| crystal | symmetry | system | theory | result |
|---|---|---|---|---|
| ScAlCO | P6_3mc | gap: HSE06 | the Bethe-Salpeter equation (on r2SCAN's bands, from HSE06's gap) | photon energy of the first bright exciton (counted from HSE06's gap) 3.27 eV |
| rubidium barium aluminum silicide RbBaAl3Si | P4/nmm | - | DFT (r2SCAN) | energy of formation -0.2 eV/atom |
| Ce2N2Te | I4/mmm | (1 0 3)-oriented surface | r2SCAN+rVV10 | surface energy 0.9 J/m2 |
| Sn2SiO4 | C2/c | - | r2SCAN+rVV10 | energy of formation -2.1 eV/atom |